Computed values

We ran r2SCAN molecular dynamics on the recoil ejection of S2MoF3 from the surface of monolayer of MoS2, then modified (added F: 2.9 per nm²) (kick along the outward normal to the group S2MoF3 as a whole, which has 2 S-Mo bonds to the surface and whose S lies 3.93 Å below the highest atom, 1.40 nm² cell at 0 K, one trajectory after a recoil of 4.113 eV) and found that its rise of the S2MoF3 (at 27.66 fs) is 0.510 Å, its rise of the S2MoF3 (at 60.35 fs) is 1.03 Å, its rise of the S2MoF3 (at 99.58 fs) is 1.51 Å and its rise of the S2MoF3 (at 158.42 fs) is 2.01 Å.